{"formula": "La2ZnNiS6", "sg": "Pc", "xc": "r2SCAN+rVV10", "density ρ [g/cm³]": 4.65, "E_hull (compound itself excluded from the hull) [meV/atom]": 86, "cohesive energy [eV atom⁻¹]": 4.87}
{"formula": "AgZn2InSe4", "sg": "Pc", "xc": "r2SCAN+rVV10", "B0 [GPa]": 61}
{"formula": "CsIrZnH6", "sg": "Pnma", "case": "spin-paired calculation", "xc": "DFT-r2SCAN", "density ρ [g/cm³]": 6.08, "cohesive energy [eV atom⁻¹]": 2.82}
{"formula": "AuInHfO5", "sg": "P21", "xc": "DFT-r2SCAN", "magnetization M [μ_B/atom]": 0.00}
{"formula": "FeNi4GeTe2", "sg": "R3m", "xc": "DFT-r2SCAN", "density ρ [g/cm³]": 7.51, "cohesive energy [eV atom⁻¹]": 4.09, "density of states at the Fermi level [per eV per atom]": 0.513}
{"formula": "MgSb2SiTe6", "sg": "P3", "xc": "r2SCAN+rVV10", "formation energy [eV atom⁻¹]": -0.27}
{"formula": "Rb5ZnGeBr3", "sg": "P21/m", "xc": "DFT-r2SCAN", "density ρ [g/cm³]": 3.40, "E_hull (compound itself excluded from the hull) [meV/atom]": 14, "cohesive energy [eV atom⁻¹]": 2.56}
{"formula": "Cs3FeI3Br2F", "sg": "Pc", "xc": "r2SCAN+U", "formation energy [eV atom⁻¹]": -1.58}